Calculated properties

| Crystal | Symmetry | Method | Computed least direct gap [eV] |
|---|---|---|---|
| Ca2MgSb2 | Pnma | r2SCAN+rVV10 | 0.63 |